Calculated properties

At the optB86b-vdW on r²SCAN geometries level, Mg dissolved in RuTi (Pm-3m) (rich limits from the elemental reference phases or the onset of spontaneous vacancy formation, neglecting secondary compound phases) (remark: the same calculation in r2SCAN missed its lab check; may not be converged with the cell's size; this route is in doubt) shows an activation energy for Ti-vacancy-mediated diffusion at equilibrium under Ru-rich conditions, referenced to the most stable site of 4.83 eV and an activation energy for Ti-vacancy-mediated diffusion at equilibrium under Ti-rich conditions, referenced to the most stable site of 6.58 eV.
According to PBEsol on r²SCAN geometries, Y dissolved in titanium disilicide (Cmcm) (rich limits from the elemental reference phases or the onset of spontaneous vacancy formation, neglecting secondary compound phases) (remark: the same calculation in r2SCAN missed its lab check; this route is in doubt) has an activation energy for Ti-vacancy-mediated diffusion at equilibrium under Ti-rich conditions, referenced to the most stable site of 8.69 eV and an activation energy for Ti-vacancy-mediated diffusion at equilibrium under Si-rich conditions, referenced to the most stable site of 6.67 eV.
According to optB86b-vdW on r²SCAN geometries, Y dissolved in titanium carbide (Fm-3m) (rich limits from the elemental reference phases or the onset of spontaneous vacancy formation, neglecting secondary compound phases) (remark: the same calculation in r2SCAN missed its lab check; this route is in doubt) has an activation energy for Ti-vacancy-mediated diffusion at equilibrium under Ti-rich conditions, referenced to the most stable site of 9.55 eV and an activation energy for Ti-vacancy-mediated diffusion at equilibrium under C-rich conditions, referenced to the most stable site of 8.69 eV.